compound; symmetry; case; theory; result; experiment
stannite Cu2HgSnSe4; I-42m; Ge substituting for Sn, 1 in 4; r2SCANh; "calculated widest gap near the Fermi level 0.251 eV; calculated gap between filled and empty levels 0.251 eV"; undoped Cu2HgSnSe4 (stannite, I-42m): band gap 0.17 eV (300 K, direct)
Ba3Sb2O; Pbam, no. 55; Bi-on-Sb substitution (Bi_{Sb}) (site 1 of 2), 1/16 substitution; HSE06; "calculated widest gap near the Fermi level 0.877 eV; calculated gap between filled and empty levels 0.877 eV"; -
InAl5As5Sb; Cm, no. 8; neutral Al vacancy (V_{Al}) (site 4 of 5), 36 atoms per supercell; PBEsol; "calculated widest gap near the Fermi level 0.684 eV; calculated gap between filled and empty levels 0.000 eV"; -
stannite Cu2ZnSiTe4; I-42m, no. 121; -; GW (G₀W₀@r2SCAN); "calculated widest gap near the Fermi level 0.707 eV; calculated gap between filled and empty levels 0.707 eV"; band gap 1.47 eV (stannite, 300 K, direct)
Ag2CuPO4; P1, no. 1; neutral Ag vacancy (V_{Ag}) (5-fold site), 32 atoms per supercell; HSE06; "calculated widest gap near the Fermi level 0.992 eV; calculated gap between filled and empty levels 0.536 eV; net spin moment of the cell 0.999 μB; largest spin moment on one atom 0.728 μB"; -
KBPO4F; Cc, no. 9; -; GW (G₀W₀@r2SCAN); "calculated widest gap near the Fermi level 9.372 eV; calculated gap between filled and empty levels 9.372 eV"; -
ScSb3Se6; P1, no. 1; neutral antisite Sc on the Sb sublattice (Sc_{Sb}) (site 3 of 3), 30 atoms per supercell; CAM-B3LYP; "calculated widest gap near the Fermi level 2.937 eV; calculated gap between filled and empty levels 2.937 eV"; -
Mg2Nb2O7; P-1, no. 2; -; r2SCAN; "calculated widest gap near the Fermi level 3.915 eV; calculated gap between filled and empty levels 3.915 eV"; -
Li2SnS3; C2/c, no. 15; neutral native S interstitial (S_{i}), 24 atoms per supercell; r2SCAN+rVV10; "calculated widest gap near the Fermi level 1.371 eV; calculated gap between filled and empty levels 1.371 eV"; undoped Li2SnS3 (monoclinic, C2/c): band gap 2.38 eV
Pt2STe3; -; sheet; PBEsol; "calculated widest gap near the Fermi level 0.436 eV; calculated gap between filled and empty levels 0.436 eV"; -
Ga7N2P2As3; P1, no. 1; neutral antisite P on the N sublattice (P_{N}) (site 1 of 2), 28 atoms per supercell; PBEsol+D3(BJ); "calculated widest gap near the Fermi level 0.504 eV; calculated gap between filled and empty levels 0.504 eV"; -
YSc2AlO6; R3, no. 146; -; AM05; "calculated widest gap near the Fermi level 4.405 eV; calculated gap between filled and empty levels 4.405 eV"; -